Crystal  Space group  Case  Theory  Remark  Result
amorphous indium-gallium oxide (1:2 In:Ga)  -  O atom (bonded to 2 In and 1 Ga; 2.58 Å from the defect) at an O vacancy (charge +2; the missing O was bonded to 2 In and 1 Ga; nearest metals In at 2.1 Å, Ga at 2.2 Å, In at 2.5 Å, In at 2.9 Å and In at 3.1 Å)  DFT-r2SCAN  such values missed their lab check; a learned potential made the glass; includes a lasting rearrangement of the glass  ¹⁷O quadrupole coupling constant (C_Q) 4.66 MHz; asymmetry parameter of the nuclear quadrupole interaction 0.48
bare (0001) surface of α-Al2O3  -  band of the symmetric N-C stretch of CH3 bonded to N (mixed with the rock of CH3 bonded to N; the higher in wavenumber of 2 such; one mode per cell) at the reacting site after the step SiMe2(NMe2)2 → SiMe2(NMe2)* + NMe2*, 1.4 nm² cell  DFT-PBEsol  other bonds also changed, which the equation doesn't show; the product may have lower forms  d_avg of the bonds involved in the stretching mode 1.441 Å
the reaction Al(CH3)3I* → Al(CH3)3* + I* on Al-terminated D023-ZrAl3(110)  -  -  harmonic transition-state theory on RPBE//rev-vdW-DF2  an adsorbate has partly split; only an estimate, as no saddle converged  log10 k_f(200 °C) in s⁻¹ 11.9; log10 k_f(300 °C) in s⁻¹ 12.1; log10 k_f(400 °C) in s⁻¹ 12.2
tantalum carbide  Fm-3m, no. 225  Ta-site Mg (MgTa), rich limits set by the pure elements or spontaneous vacancies, ignoring other compounds  RPBE on r²SCAN geometries  not checked against measurements  Mg impurity formation energy in the Ta-rich limit, referenced to bulk Mg 0.44 eV; Mg impurity formation energy in the C-rich limit, referenced to bulk Mg 0.02 eV
SiO2(101) (α-cristobalite, single SiOH: 4.9 nm⁻²)  -  C atom (in C2H7Cl2HfN2; bonded to 3 H and N; one of 2 alike) of the adsorbed product of the step O-HfCl3* + Me2NNH2 → O-HfCl2(NHNMe2)* + HCl (earlier: HfCl4 binds at O-H and loses Cl as HCl), coverage 0.61 per nm²  HSE06 ΔSCF on r²SCAN+rVV10 geometries  its lab check passed, but had no case like this; the product may have lower forms  E_B(C 1s) (adsorbate-free surface E_vac = 0, calibrated to one experimental line) 290.93 eV
baddeleyite (zirconium dioxide)  -  Sr–Ge complex (SrZr–GeZr), charge -2, atom: Sr with 7 O at 2.30 to 2.54 Å, part of the defect  HSE06 ΔSCF on r²SCAN geometries  such values missed their lab check, which had only other elements  Sr 3d binding energy minus that of strontium substituting for zirconium in charge state -2 0.37 eV
lone Cs atom on a free-standing graphene sheet with a 555777-type double vacancy  -  where it lands  r²SCAN+rVV10  this method missed its lab check  out-of-plane distance from the centre plane of the sheet 2.82 Å
amorphous In-Ga-Zn-O (In:Ga:Zn = 2:1:1)  -  O atom (bonded to 1 In, 1 Ga and 2 Zn; 3.37 Å from the defect) at an O vacancy holding one H (charge -1; as H on metal; the missing O was bonded to 1 In, 1 Ga and 1 Zn; nearest metals Zn at 1.5 Å, Ga at 1.8 Å, In at 2.0 Å, Ga at 2.7 Å and Zn at 3.5 Å)  DFT-r2SCAN  not checked against measurements; a learned potential made the glass; the structure isn't a minimum in HSE06; it may ionize in a larger cell; metals trap two of the electrons, and in HSE06 such forms are almost never as stable as charge +1; without the cell's charged background, about 0.2 eV higher per unit of positive charge; with the core hole its sign may differ  initial-state chemical shift of the O 1s binding energy from its mean in the defect-free film -0.34 eV; change in the atom's initial-state O 1s binding energy on introducing the defect 0.00 eV
4H-silicon carbide  -  Si–Mg complex (SiC–MgSi), 4H polytype, charge -1, spin 1/2, on the quasi-cubic site of C and the quasi-cubic site of Si, about C3v symmetry, nucleus: Mg with 4 C at 2.03 to 2.41 Å and 4 Si at 2.40 to 2.64 Å, part of the defect, 2.4 Å from the atom with the most spin  DFT-HSE06  -  ²⁵Mg NQCC 20.5 MHz; nuclear quadrupole coupling asymmetry η 0.00; atomic spin population (Voronoi partitioning) 0.082 electrons; net s-electron spin within the atom's projector augmented-wave sphere -0.001 electrons; p-projected spin magnetization within the atom's PAW sphere 0.013 electrons; atomic d spin population ρ_d (PAW sphere) 0.012 electrons
extra W atom in porous organosilicate dielectric (SiCOH) with 2 CH3 : 3 Si  -  charge 0, mean over cells  DFT-r2SCAN  the glass is a bond-switching model  Bader net charge q_B of W at the initial site of the migration path 1.76 e; total spin magnetic moment at the initial NEB endpoint 0.7 μB; distance between W and the closest neighboring atom in the initial configuration for migration 1.69 Å; strain energy of the glass in the initial state of migration 11.88 eV
1L In2SeTe2 (α-In2Se3 prototype, bottom→top Te-In-Se-In-Te)  -  in a form that is polar, but stacked as AbBaC, on its own relaxed lattice  DFT-r2SCAN  not checked against measurements  relative energy with respect to the polar structure 12.65 meV per 5-atom cell
amorphous In-Ga-Zn-O (In:Ga:Zn = 1:2:1)  -  O atom (neighbours Ga at 1.88 Å (which has 3 O), Zn at 1.95 Å (5 O), Zn at 2.06 Å (4 O), In at 2.18 Å (6 O); 2.83 Å from the defect) at an O vacancy (charge +1; the missing O was bonded to 3 Ga; nearest metals Ga at 1.8 Å, Ga at 1.9 Å, Ga at 2.2 Å, Zn at 2.8 Å and Ga at 3.5 Å)  DFT-r2SCAN  a learned potential made the glass; this form is never the stable one in HSE06  s-channel spin population in the atom's projector augmented-wave sphere 0.007 electrons; p-projected spin density integrated over the atomic PAW sphere 0.050 electrons
a Si dangling bond (backed by three O) near the interface of SiO2 on Si(110)  -  4.3 Å into the amorphous SiO2 from interface 2, total charge 0, reaction: Si-H + HCl → Si-Cl + H2  r²SCAN + transition-state theory with a kT/h prefactor  one path at one site in one model; the reactants have a lower arrangement; not checked against measurements  order of magnitude, log10(k/s⁻¹), of the forward rate with zero-point vibrational energy correction at 125 °C 1.2; order of magnitude, log10(k/s⁻¹), of the forward rate with zero-point vibrational energy correction at 400 °C 6.2
titanium disilicide  Cmcm, no. 63  C49 structure, axes a < c < b, in shear on (001) along [100], other stresses relaxed  DFT-r2SCAN  past the first instability in r2SCAN  relative change in shear-plane spacing at 17.5% shear strain 3.9 %; relative change in shear-plane spacing at 21% shear strain 5.9 %; relative change in shear-plane spacing at 24.5% shear strain 7.9 %; relative change in shear-plane spacing at 28% shear strain 9.8 %
Si(110) whose top-layer Si atoms each carry one F  -  etch step (*Si)(*SiF)SiF2 + Cl(g) → (*Si)SiClF2 + *SiF• (Cl• breaking the Si-Si chain bond; once the site has reacted with 1 F2), 1.25 nm² cell  RPBE//r²SCAN+rVV10  not checked against measurements; without the halogen atom's spin-orbit coupling  ΔE_rxn (separated reactants → product) -1.11 eV
a free-standing (100) film of 8 cation layers cut from polar orthorhombic (Pmn21) HfO2  -  indexed on a 3.4 × 5.1 × 3.8 Å cell, with 3 H2O taken up on each face per 39 Å² cell  LDA on r²SCAN+rVV10 geometries  the same calculation in r2SCAN+rVV10 missed its lab check  surface energy σ (mean of both faces, relative to the crystal and free H2O at 0 K) -0.37 J/m^2; integral adsorption energy per H2O, starting from the uncovered film (negative for exothermic uptake) -1.967 eV
gaseous Zn(C2H5)2  -  10 Pa in 100 Pa of N2  unimolecular rate theory on r²SCAN-D4//PBE0-D3(BJ)  the same calculation in ωB97M-V missed its lab check on main-group rates; faster routes may be missing  log10 of the total unimolecular decomposition rate constant in s⁻¹ at 100 °C, one-step channels -11.6; log10 of the total unimolecular decomposition rate constant in s⁻¹ at 200 °C, one-step channels -6.4; log10 of the total unimolecular decomposition rate constant in s⁻¹ at 300 °C, one-step channels -2.9; log10 of the total unimolecular decomposition rate constant in s⁻¹ at 400 °C, one-step channels 0.0; temperature giving a total first-order rate constant of 0.01 s⁻¹ for one-step unimolecular decomposition 330 °C
epi-Si0.5Ge0.5 on (001) Si with no strain relaxation  -  Si atom (bonded to 3 Si at 2.35 to 2.63 Å and 1 Ge at 2.40 Å; 2.1 Å from the defect's centre; 2.1 Å into the Si0.5Ge0.5 from the interface) at a Ge vacancy (charge -2; 3.5 Å into the Si0.5Ge0.5 from the interface) in a stack  DFT-HSE06  one small model of the interface  IAO-derived net atomic charge q(Si) in the ground state -0.04 e
gas-phase ion-pair formation e⁻ + Hf(NMe2)3(OSiH3) → Hf(NMe2)2(OSiH3)⁺ + NMe2⁻ + e⁻  -  -  B2GP-PLYP-D3(BJ)//ωB97X-D3(BJ)  not checked against measurements  thermodynamic threshold (T = 0 K) 9.32 eV
HfO2:Tm (Pca2₁, 6.25% cation-site substitution, 1.56% of O sites vacant for charge balance)  -  stress-free, one quasi-random Hf30Tm2O63 cell, single domain, axis 1 the long one and 3 along the polarization as counted from fluorite  DFT-PBEsol  not checked against measurements  elastic modulus C44 85 GPa; elastic modulus C55 82 GPa; elastic modulus C66 119 GPa
wurtzite aluminum nitride  -  vacancy–Zr complex (VAl–ZrAl), charge -2  DFT-r2SCAN  such values missed their lab check  initial-state N 1s BE shift vs. pristine bulk (one atom, 1.6 Å from defect center) -1.73 eV; initial-state N 1s BE shift vs. pristine bulk (one atom, 1.8 Å from defect center) -1.35 eV; N 1s binding-energy shift from the defect-free crystal in the initial-state approximation (average of 2 atoms 2.7 Å from the defect center) -0.81 eV; N 1s binding-energy shift from the defect-free crystal in the initial-state approximation (average of 2 atoms 3.0 Å from the defect center) -2.55 eV; initial-state N 1s BE shift vs. pristine bulk (one atom, 3.5 Å from defect center) -0.78 eV; initial-state N 1s BE shift vs. pristine bulk (one atom, 4.1 Å from defect center) -0.93 eV
amorphous In-Ga-Zn-O (In:Ga:Zn = 3:2:1)  -  O atom (neighbours Ga at 1.80 Å (which has 4 O), Zn at 1.91 Å (5 O), Zn at 1.92 Å (4 O)), defect-free, quenched sample 5, 1 eV broadening, energy scale calibrated to ZnO's measured peak  LAK with a full core hole on r²SCAN geometries  not checked against measurements; a learned potential made the glass  O K-edge XAS peak cross-section (1st of 2 peaks) 1.23 Mb; oxygen K-edge photoabsorption cross section at peak 2 of 2 0.63 Mb
reaction TiBr4* → TiBr3* + Br* on Al-terminated γ-TiAl(110) precovered with 8.8 CH3 per nm²  -  1.37 nm² cell  optB88-vdW//rev-vdW-DF2  the same calculation in rev-vdW-DF2 missed its lab check on clean surfaces' barriers; the surface itself rearranges; counts from the reactant's rearranged layer; the top may be too high, as its layer is in a higher form than the reactant's; the search may have missed a lower arrangement of the layer; may include a further rebuilding of the surface; the layer is metastable; only an estimate, as no saddle converged  transition-state level on the energy profile, with the gas-phase reactant as zero 0.16 eV
gas-phase reaction Ru(cymene) + C6H5OH → RuH(OC6H5)(cymene)  -  second reactant: a molecular model of a phenolic hydroxyl; surface modeled: an oxidised carbon mask, or a resist; cymene: p-cymene  PBE0-D3(BJ)//ωB97X-D3(BJ) (ωB97X-V for some structures)  not checked against measurements; another of the model's groups binds in the highest saddle, which may lie too low  enthalpy barrier at 298 K with respect to the free reactants on the triplet potential energy surface -10.1 kJ mol⁻¹